Task: estimate the r²SCANh result for Ir6LuO36Y17 (No. 1).
Answer: calculated band gap with SOC 3.34 eV, mass density 6.96 g/cm3 and signed distance to the hull of all other phases (positive above) 57 meV per atom

Task: estimate the HSEsol result for AgCl32Mg4Tl23 (No. 65).
Answer: calculated band gap with SOC 2.94 eV, mass density 5.15 g/cm3 and signed distance to the hull of all other phases (positive above) 21 meV per atom

Q: What does HSEsol give for MgP8S32Sn7Tl8 (No. 1)?
A: The calculated band gap with SOC is 2.12 eV, the mass density is 4.58 g/cm3 and the signed distance to the hull of all other phases (positive above) is 9 meV per atom.

Task: estimate the r²SCANh result for In31O48Sc (No. 146).
Answer: calculated band gap with SOC 2.79 eV, mass density 7.21 g/cm3 and signed distance to the hull of all other phases (positive above) 23 meV per atom

Task: estimate the r²SCANh result for Ca7GeO38Ta12 (No. 146).
Answer: calculated band gap with SOC 4.10 eV, mass density 6.52 g/cm3 and signed distance to the hull of all other phases (positive above) 141 meV per atom

Task: estimate the HSE06 result for Ba24Cr7O44(SO4) (Cm).
Answer: calculated band gap with SOC 1.86 eV

Q: What does r²SCANh give for Ga35AlN36 (P3m1)?
A: The calculated band gap with SOC is 3.19 eV, the mass density is 6.09 g/cm3 and the signed distance to the hull of all other phases (positive above) is 0 meV per atom.

Q: What does HSE06+D3 give for Br48LuSb15 (No. 8)?
A: The calculated band gap with SOC is 3.43 eV, the mass density is 4.83 g/cm3 and the signed distance to the hull of all other phases (positive above) is 23 meV per atom.

Task: estimate the HSE06 result for Gd7LaMo12O48 (No. 8).
Answer: calculated band gap with SOC 5.07 eV

Q: What does r²SCANh give for LuIn24Al7N32 (P1)?
A: The calculated band gap with SOC is 1.43 eV, the mass density is 6.50 g/cm3 and the signed distance to the hull of all other phases (positive above) is 66 meV per atom.

Task: estimate the r²SCANh result for Mg16HfSn15O48 (R3).
Answer: calculated band gap with SOC 4.56 eV, mass density 5.78 g/cm3 and signed distance to the hull of all other phases (positive above) 17 meV per atom

Q: What does r²SCANh give for As8B16BiP7 (No. 82)?
A: The calculated band gap with SOC is 1.39 eV, the mass density is 4.77 g/cm3 and the signed distance to the hull of all other phases (positive above) is 111 meV per atom.

Task: estimate the HSE06 result for Ba4LiO12Sb3 (No. 229).
Answer: calculated band gap with SOC 3.53 eV

Task: estimate the HSE06 result for C36Ga11N12ScSi36 (No. 8).
Answer: calculated band gap with SOC 3.53 eV

Task: estimate the r²SCANh result for Al8As8Ga8P7Sb (No. 1).
Answer: calculated band gap with SOC 2.03 eV, mass density 4.05 g/cm3 and signed distance to the hull of all other phases (positive above) 39 meV per atom

Task: estimate the HSE06 result for Sr7MgTa32O88 (P312).
Answer: calculated band gap with SOC 4.90 eV

Q: What does HSEsol give for O16TiZr7 (No. 1)?
A: The calculated band gap with SOC is 4.82 eV, the mass density is 5.99 g/cm3 and the signed distance to the hull of all other phases (positive above) is 37 meV per atom.

Q: What does r²SCANh give for Ag15Ga16NaS24Te8 (No. 1)?
A: The calculated band gap with SOC is 2.01 eV, the mass density is 5.00 g/cm3 and the signed distance to the hull of all other phases (positive above) is 28 meV per atom.

Task: estimate the HSE06 result for Bi15LuO56Zr16 (No. 166).
Answer: calculated band gap with SOC 3.34 eV

Task: estimate the r²SCANh result for C3Hf8N16Si (No. 164).
Answer: calculated band gap with SOC 2.21 eV, mass density 8.08 g/cm3 and signed distance to the hull of all other phases (positive above) 165 meV per atom

Q: What does HSE06 give for Ag15Ga16RbS8Se24 (No. 1)?
A: The calculated band gap with SOC is 1.59 eV, the mass density is 5.24 g/cm3 and the signed distance to the hull of all other phases (positive above) is 23 meV per atom.

Task: estimate the HSE06 result for Al15BiGa32O72 (No. 143).
Answer: calculated band gap with SOC 3.47 eV

Q: What does HSE06 give for Cd12Zn4Se15S (R3m)?
A: The calculated band gap with SOC is 1.60 eV.

Q: What does HSEsol give for Na16Rb8Sb7Se32Ta (No. 121)?
A: The calculated band gap with SOC is 2.53 eV, the mass density is 3.82 g/cm3 and the signed distance to the hull of all other phases (positive above) is 3 meV per atom.